reaction Ta((CH3)3CN)(N(CH3)2)2* → Ta(N(CH3)2)2* + (CH3)3CN* on Al-terminated Al3Ta(110) by harmonic transition-state theory on r²SCAN+rVV10//rev-vdW-DF2 (remark: the same calculation in rev-vdW-DF2 missed its lab check on barriers; the saddle has no imaginary mode on a rigid slab) => log10 of the forward rate constant in s⁻¹ (200 °C) -2.6, log10 of the forward rate constant in s⁻¹ (300 °C) 0.0, log10 of the forward rate constant in s⁻¹ (400 °C) 1.8, log10 of the backward rate constant in s⁻¹ (300 °C, per site at unit coverages) 3.0
the reaction Co(iPr-amd)* + O* → Co(CH3CH(CH2)NC(CH3)NCH(CH3)CH3)* + OH* on Co(0001), iPr-amd: N,N'-diisopropylacetamidinate by harmonic transition-state theory on r²SCAN+rVV10//rev-vdW-DF2 (remark: the same calculation in rev-vdW-DF2 missed its lab check on barriers; its magnetic state may differ from rev-vdW-DF2's) => log10 of the forward rate constant in s⁻¹ (200 °C, per site at unit coverages) 0.6, log10 of the forward rate constant in s⁻¹ (300 °C, per site at unit coverages) 2.6, log10 of the forward rate constant in s⁻¹ (400 °C, per site at unit coverages) 4.1, log10 of the backward rate constant in s⁻¹ (300 °C, per site at unit coverages) 1.8
decomposition of surface-bound SiHF3 to surface-bound SiF3 and hydrogen adatom on Mo(321) by harmonic transition-state theory on RPBE//rev-vdW-DF2 (remark: the path may rise further; it probably has a faster way to split; only an estimate, as no saddle converged; the reactant is unbound in this method, so this means little) => log10 of the forward rate constant in s⁻¹ (200 °C) 8.5, log10 of the forward rate constant in s⁻¹ (300 °C) 9.1, log10 of the forward rate constant in s⁻¹ (400 °C) 9.6
the reaction Ir(CH3C(O)CC(CH3)O)* → Ir* + CH3C(O)CC(CH3)O* on Ir(111) by harmonic transition-state theory on optB88-vdW//rev-vdW-DF2 (remark: the same calculation in rev-vdW-DF2 missed its lab check on barriers) => log10 of the forward rate constant in s⁻¹ (200 °C) 4.8, log10 of the forward rate constant in s⁻¹ (300 °C) 6.3, log10 of the forward rate constant in s⁻¹ (400 °C) 7.4, log10 of the backward rate constant in s⁻¹ (300 °C, per site at unit coverages) 8.1
the reaction AlCpCl* → AlCl* + (Cp)* on Al-terminated Al3Ti(110) by harmonic transition-state theory on RPBE//rev-vdW-DF2 => log10 of the forward rate constant in s⁻¹ (200 °C) 6.8, log10 of the forward rate constant in s⁻¹ (300 °C) 7.9, log10 of the forward rate constant in s⁻¹ (400 °C) 8.6, log10 of the backward rate constant in s⁻¹ (300 °C, per site at unit coverages) 9.3
decomposition of surface-bound CH3CH2CHC to surface-bound CH3CHCHC and hydrogen adatom on Ru(10-11) by harmonic transition-state theory on RPBE//rev-vdW-DF2 => log10 of the forward rate constant in s⁻¹ (200 °C) 10.1, log10 of the forward rate constant in s⁻¹ (300 °C) 10.6, log10 of the forward rate constant in s⁻¹ (400 °C) 10.9, log10 of the backward rate constant in s⁻¹ (300 °C, per site at unit coverages) 7.0
elementary step CHCHCHC* + O* → CCHCHC* + OH* on Rh(211) by harmonic transition-state theory on optB88-vdW//rev-vdW-DF2 (remark: the same calculation in rev-vdW-DF2 missed its lab check on barriers) => log10 of the forward rate constant in s⁻¹ (200 °C, per site at unit coverages) 1.3, log10 of the forward rate constant in s⁻¹ (300 °C, per site at unit coverages) 3.3, log10 of the forward rate constant in s⁻¹ (400 °C, per site at unit coverages) 4.8, log10 of the backward rate constant in s⁻¹ (300 °C, per site at unit coverages) 2.0
transfer of one hydrogen atom from adsorbed CH3C(CH2)NH2 to the Mo/N-terminated β-Mo2N(001) surface to leave adsorbed CH2C(CH2)NH2 by harmonic transition-state theory on r²SCAN+rVV10//rev-vdW-DF2 (remark: the same calculation in rev-vdW-DF2 missed its lab check on barriers) => log10 of the forward rate constant in s⁻¹ (200 °C) 8.1, log10 of the forward rate constant in s⁻¹ (300 °C) 8.9, log10 of the forward rate constant in s⁻¹ (400 °C) 9.5, log10 of the reaction probability per collision from the gas (300 °C) 0.0
SiCl2CH2CHCH2* decomposition to CH2CHCH2* + SiCl2* on an Si-terminated PtSi(011) slab with axes labelled so that b < a < c by harmonic transition-state theory on rev-vdW-DF2 (remark: this method missed its lab check on barriers) => log10 of the forward rate constant in s⁻¹ (200 °C) 1.0, log10 of the forward rate constant in s⁻¹ (300 °C) 3.4, log10 of the forward rate constant in s⁻¹ (400 °C) 5.1, log10 of the backward rate constant in s⁻¹ (300 °C, per site at unit coverages) 4.8
H atom transfer from adsorbed CH3CH2CH2 to the Al-terminated θ-CuAl2(001) surface, leaving CH3CH2CH* by harmonic transition-state theory on rev-vdW-DF2 (remark: this method missed its lab check on barriers) => log10 of the forward rate constant in s⁻¹ (200 °C) -1.2, log10 of the forward rate constant in s⁻¹ (300 °C) 1.2, log10 of the forward rate constant in s⁻¹ (400 °C) 3.0, log10 of the backward rate constant in s⁻¹ (300 °C, per site at unit coverages) 0.8
dissociation of CH3I* into CH3* and I* on N-terminated ε-TaN(10-11) by harmonic transition-state theory on rev-vdW-DF2 (remark: this method missed its lab check on barriers) => log10 of the forward rate constant in s⁻¹ (200 °C) 7.9, log10 of the forward rate constant in s⁻¹ (300 °C) 8.7, log10 of the forward rate constant in s⁻¹ (400 °C) 9.3, log10 of the backward rate constant in s⁻¹ (300 °C, per site at unit coverages) -10.2, log10 of the reaction probability per collision from the gas (300 °C) 0.0
the reaction MoCl3* → MoCl2* + Cl* on Si-terminated Mo5Si3(110) by harmonic transition-state theory on rev-vdW-DF2 (remark: this method missed its lab check on barriers) => log10 of the forward rate constant in s⁻¹ (200 °C) 5.7, log10 of the forward rate constant in s⁻¹ (300 °C) 6.8, log10 of the forward rate constant in s⁻¹ (400 °C) 7.6, log10 of the backward rate constant in s⁻¹ (300 °C, per site at unit coverages) 5.3
the reaction SiCl3N(C(CH3)(NCH(CH3)2))(CH(CH3)2)* → SiCl2N(C(CH3)(NCH(CH3)2))(CH(CH3)2)* + Cl* on Ni/Si-terminated NiSi(111) by harmonic transition-state theory on rev-vdW-DF2 (remark: this method missed its lab check on barriers; a lower, chelated state may have been missed) => log10 of the forward rate constant in s⁻¹ (200 °C) 6.4, log10 of the forward rate constant in s⁻¹ (300 °C) 7.4, log10 of the forward rate constant in s⁻¹ (400 °C) 8.2
CCCCC* dissociation into CCCC* and C* on the Si-terminated Mo3Si(110) surface by harmonic transition-state theory on r²SCAN+rVV10//rev-vdW-DF2 (remark: the same calculation in rev-vdW-DF2 missed its lab check on barriers; the barrier may be far too high, as the path may not begin at the reactant's lowest pose) => log10 of the forward rate constant in s⁻¹ (200 °C) -3.2, log10 of the forward rate constant in s⁻¹ (300 °C) -0.4, log10 of the forward rate constant in s⁻¹ (400 °C) 1.6, log10 of the backward rate constant in s⁻¹ (300 °C, per site at unit coverages) 8.6
reaction CH2CHCH2(a) → CH2CCH2(a) + H(a) on RhSi(011) in the MnP structure with Si termination (axes b < a < c) by harmonic transition-state theory on r²SCAN+rVV10//rev-vdW-DF2 (remark: the same calculation in rev-vdW-DF2 missed its lab check on barriers) => log10 of the forward rate constant in s⁻¹ (200 °C) 0.2, log10 of the forward rate constant in s⁻¹ (300 °C) 2.4, log10 of the forward rate constant in s⁻¹ (400 °C) 3.9, log10 of the backward rate constant in s⁻¹ (300 °C, per site at unit coverages) 5.6
RhH(PF3)2 + H → Rh(PF3)2 + H2 reaction with all species adsorbed on Al/Rh-terminated RhAl(110) by harmonic transition-state theory on r²SCAN+rVV10//rev-vdW-DF2 (remark: the same calculation in rev-vdW-DF2 missed its lab check on barriers; a much lower path may exist; only an estimate, as no saddle converged) => log10 of the forward rate constant in s⁻¹ (200 °C, per site at unit coverages) -6.5, log10 of the forward rate constant in s⁻¹ (300 °C, per site at unit coverages) -3.2, log10 of the forward rate constant in s⁻¹ (400 °C, per site at unit coverages) -0.9, log10 of the backward rate constant in s⁻¹ (300 °C, per site at unit coverages) -1.4
CH3OH* → CH2OH* + H* on the Al-terminated RuAl(100) surface by harmonic transition-state theory on r²SCAN+rVV10//rev-vdW-DF2 (remark: the same calculation in rev-vdW-DF2 missed its lab check on barriers) => log10 of the forward rate constant in s⁻¹ (200 °C) -2.2, log10 of the forward rate constant in s⁻¹ (300 °C) 0.3, log10 of the forward rate constant in s⁻¹ (400 °C) 2.1, log10 of the backward rate constant in s⁻¹ (300 °C, per site at unit coverages) 1.3, log10 of the reaction probability per collision from the gas (300 °C) -8.8
SiFN(CH3)2* dissociation to N(CH3)2* + SiF* on NbSi2(10-12)-Si by harmonic transition-state theory on optB88-vdW//rev-vdW-DF2 (remark: the same calculation in rev-vdW-DF2 missed its lab check on barriers; the barrier may be too low, as DFT didn't follow the whole path) => log10 of the forward rate constant in s⁻¹ (200 °C) 10.0, log10 of the forward rate constant in s⁻¹ (300 °C) 10.5, log10 of the forward rate constant in s⁻¹ (400 °C) 11.0, log10 of the backward rate constant in s⁻¹ (300 °C, per site at unit coverages) 7.5
the reaction CH2* → CH* + H* on Si-terminated tetragonal MoSi2(112) by harmonic transition-state theory on rev-vdW-DF2 (remark: this method missed its lab check on barriers) => log10 of the forward rate constant in s⁻¹ (200 °C) 6.7, log10 of the forward rate constant in s⁻¹ (300 °C) 7.8, log10 of the forward rate constant in s⁻¹ (400 °C) 8.6
reaction CNH* → NH* + C* on Sc/Si-terminated ScSi(010) (axes c < a < b) by harmonic transition-state theory on RPBE//rev-vdW-DF2 (remark: the program warned about an electronic state) => log10 of the forward rate constant in s⁻¹ (200 °C) 1.3, log10 of the forward rate constant in s⁻¹ (300 °C) 3.4, log10 of the forward rate constant in s⁻¹ (400 °C) 4.9, log10 of the backward rate constant in s⁻¹ (300 °C, per site at unit coverages) 8.5
H loss from CH2OH* to give CHOH* and H* on Si-terminated C49-TiSi2(021) (a axis shortest, b axis longest) by harmonic transition-state theory on r²SCAN+rVV10//rev-vdW-DF2 (remark: the same calculation in rev-vdW-DF2 missed its lab check on barriers) => log10 of the forward rate constant in s⁻¹ (200 °C) 2.5, log10 of the forward rate constant in s⁻¹ (300 °C) 4.3, log10 of the forward rate constant in s⁻¹ (400 °C) 5.5, log10 of the backward rate constant in s⁻¹ (300 °C, per site at unit coverages) 8.9
the reaction TiH(NH)* → Ti(NH)* + H* on N/Ti-terminated TiN(100) by harmonic transition-state theory on RPBE//rev-vdW-DF2 => log10 of the forward rate constant in s⁻¹ (200 °C) -2.4, log10 of the forward rate constant in s⁻¹ (300 °C) 0.4, log10 of the forward rate constant in s⁻¹ (400 °C) 2.4, log10 of the backward rate constant in s⁻¹ (300 °C, per site at unit coverages) 9.7
surface dissociation step CHOH* + * → HCO* + H* on Al/Ni-terminated NiAl(110) by harmonic transition-state theory on rev-vdW-DF2 (remark: this method missed its lab check on barriers) => log10 of the forward rate constant in s⁻¹ (200 °C) 8.4, log10 of the forward rate constant in s⁻¹ (300 °C) 9.2, log10 of the forward rate constant in s⁻¹ (400 °C) 9.8, log10 of the backward rate constant in s⁻¹ (300 °C, per site at unit coverages) 2.8
surface reaction HfNCl2_ads → HfCl2_ads + N_ads on HfN(100) terminated by both Hf and N atoms by harmonic transition-state theory on optB88-vdW//rev-vdW-DF2 (remark: the same calculation in rev-vdW-DF2 missed its lab check on barriers; the program warned about an electronic state) => log10 of the forward rate constant in s⁻¹ (200 °C) -19.1, log10 of the forward rate constant in s⁻¹ (300 °C) -13.6, log10 of the forward rate constant in s⁻¹ (400 °C) -9.6, log10 of the backward rate constant in s⁻¹ (300 °C, per site at unit coverages) 6.4
surface dissociation step Al(CH3)Br2* + * → Al(CH3)Br* + Br* on Al/Sc-terminated Al3Sc(111) by harmonic transition-state theory on optB88-vdW//rev-vdW-DF2 (remark: the same calculation in rev-vdW-DF2 missed its lab check on barriers) => log10 of the forward rate constant in s⁻¹ (200 °C) 11.3, log10 of the forward rate constant in s⁻¹ (300 °C) 11.5, log10 of the forward rate constant in s⁻¹ (400 °C) 11.5, log10 of the backward rate constant in s⁻¹ (300 °C, per site at unit coverages) 9.8, log10 of the reaction probability per collision from the gas (300 °C) 0.0